DFT results

| Compound | Space group | Case | Method | Result |
|---|---|---|---|---|
| CaYCu2Ge2 | P-3m1 | (11-20) surface, 8.4 Å film | PBEsol | WF 3.89 eV |
| Cs2Cd2OSe2(010) | C2/m | 6.5 Å film | HISS+SOC | calculated energy band gap 2.87 eV |
| Au13Cu3 | Amm2 | neutral antisite copper on the gold sublattice (Cu_Au) (site 1 of 7), 32-atom cell | HSE12s | near-Fermi-level density of states (DOS, window half-width ≈ 0.4 eV) 0.206 states/eV per atom |
| FeHgO | C2/m | - | LDA | calculated energy band gap 0.00 eV |